DFT results

## tetragonal holmium chromate(V) (HoCrO4) (No. 88)
r²SCAN+U results
O quadrupolar coupling constant CQ (absolute value): 3.25 MHz
highest nuclear quadrupole resonance frequency of oxygen: 0.906 MHz

## tetragonal SrAg2BS4 (No. 121)
DFT-r2SCAN results
S quadrupolar coupling constant CQ (absolute value): 19.0 MHz
highest nuclear quadrupole resonance frequency of sulfur: 9.57 MHz

## orthorhombic LaMnInS3 (lanthanum manganese indium sulfide) (No. 62)
DFT-r2SCAN results
Mn quadrupolar coupling constant CQ (absolute value): 38.4 MHz
highest nuclear quadrupole resonance frequency of manganese: 10.7 MHz
electric field gradient (EFG) Vzz at indium nuclei: -6.28 ×10²¹ V/m²
asymmetry parameter of the electric field gradient at In: 0.04
In quadrupolar coupling constant CQ (absolute value): 117 MHz
highest nuclear quadrupole resonance frequency of indium: 19.5 MHz

## LaOF (Pnma)
DFT-r2SCAN results
O quadrupolar coupling constant CQ (absolute value): 0.215 MHz
highest nuclear quadrupole resonance frequency of oxygen: 0.061 MHz
electric field gradient (EFG) Vzz at fluorine nuclei: -0.85 ×10²¹ V/m²
asymmetry parameter of the electric field gradient at F: 0.41